Calculated properties

According to PBE0-D3(BJ)//ωB97X-D3(BJ), the gas-phase dissociation GeCpMe3 → GeCpMe2 + CH3 (remark: not checked against measurements) has a D_0 of 3.30 eV.
According to r2SCAN+SOC, AgMo6Se8 [R-3] (r2SCAN structure) has a Fermi velocity averaged over the Fermi surface of 1.48 ×10⁵ m/s.
According to RPBE, Al substituting for Si at the Σ5 (310)[001] symmetric tilt grain boundary in fluorite CoSi2 (one solute atom per 0.89 nm²) (remark: not checked against measurements) has a segregation energy at the most stable site, relative to a substitutional site in bulk CoSi2 (negative = favorable segregation) of -0.51 eV.
According to DFT (LDA), Er-doped, O-deficient tetragonal Hf0.5Zr0.5O2 (P42/nmc) with Er on 6.25% of cation sites and compensating vacancies on 1.56% of O sites (+2% biaxial strain relative to the polar phase's (111) plane, lowest-energy orientation for this phase, one Hf15Zr15Er2O63 SQS cell) (remark: not checked against measurements; the tetragonal cell is distorted, and is tetragonal only on average) has a short lattice constant of the pseudocubic cell of 5.062 Å, an intermediate pseudo-cubic cell parameter of 5.079 Å and a longest edge of the pseudocubic cell of 5.158 Å.